Simulation summary

| Crystal | Space group | Theory | Average volume per atom [Å³/atom] |
|---|---|---|---|
| Cu8 In1 Mg3 | #160 | r2SCAN | 14.1 |
| Hf3NiPd2Al3 | P-62m | r2SCAN | 16.7 |
| Zr2TcPd | Fm-3m | r2SCAN | 18.0 |
| Co1 In4 Sc5 | #123 | r2SCAN | 21.1 |